Computed values

Within DD-PBE0 on HSE06 geometries, an In–Zr defect pair (InHf–ZrHf) in monoclinic hafnium(IV) oxide (charge +1, spin 1, about C1 symmetry, nucleus: Hf with 7 O at 2.07 to 2.19 Å, 3.71 Å from the atom with the most spin) is found to have a local spin population from Voronoi analysis of -0.017 electrons.

Within DD-PBE0 on HSE06 geometries, a P–vacancy defect pair (PSi–VC) in 3C-carborundum (3C polytype, charge +2, spin 1/2, about C3v symmetry, nucleus: Si with 4 C at 1.88 to 1.91 Å, 6.27 Å from the atom with the most spin, mean of 3 alike) is found to have a local spin population from Voronoi analysis of 0.005 electrons.